DFT results

ωB97M-V/SMD//B3LYP-D4 with no outer waters run on the aqueous equilibrium [Ru(H2O)6]³⁺ + C6H4NO2⁻ ⇌ [Ru(C6H4NO2)(H2O)4]²⁺ + 2 H2O, ligand, in any protonation state: picolinate (remark: this method missed its lab check; the method's mean absolute error on like measurements is 8.1 log units) finished: log10 of the complex formation constant at 25 °C = 27.1, ΔG° of reaction at 25 °C = -154.5 kJ mol⁻¹
HISS run on missing O atom with H added, near the boundary of amorphous SiO2 on amorphous InGaZnO4 (model 2), 1.7 Å into the a-SiO2 from interface 1 (remark: one site in one model; includes a wider rearrangement of the stack; the passivant doesn't stay bonded at the defect; an unsure charge correction; not checked against measurements) finished: energy required to remove the H atom to a free atom, with the Fermi level at the VBM of amorphous InGaZnO4 = 6.32 eV, energy required to remove the H atom to a free atom, with the Fermi level at midgap of amorphous InGaZnO4 = 4.55 eV
DD-r²SCAN run on α-quartz silica, platinum atom occupying a silicon lattice site, N↑ − N↓ equivalent to 1 μB at q = -1 and 0 μB at q = -2, higher-lying local minimum at q = -2 (remark: such values missed their lab check) finished: vertical emission energy for radiative electron capture at charge state -1 = 2.27 eV, vertical optical ionization energy, electron to the conduction band, initial charge state -2 = 4.53 eV, vertical optical emission energy, defect to valence band, charge -2 before capture = 6.05 eV, vertical photoionisation energy for hole release from charge state -1 = 8.31 eV
r2SCAN meta-GGA run on In-Ga-Zn oxide (amorphous, 4:2:3 metal atomic ratio), O atom (bonded to 1 In and 2 Ga; 2.58 Å from the defect) at interstitial H (charge +1; as a hydroxyl; nearest metals Ga at 2.5 Å, In at 2.5 Å, In at 2.6 Å, Ga at 2.7 Å and In at 2.8 Å) (remark: such values missed their lab check; a learned potential made the glass) finished: ¹⁷O quadrupolar coupling constant C_Q = 4.76 MHz, electric-field-gradient (EFG) asymmetry η = 0.29